{"formula": "wurtzite aluminum nitride", "sg": "P6₃mc", "case": "B_Al-Zr_Al pair, charge -1, spin 1, about Cs symmetry, nucleus: N with 1 B at 1.45 Å, 2 Al at 1.91 Å and 1 Zr at 2.13 Å, 2.13 Å from the atom with the most spin", "xc": "DD-PBE0 on HSE06 geometries", "remark": "sensitive to the k-mesh; the sign means little, as η is near 1", "e²Qq/h (¹⁴N) [MHz]": -0.68}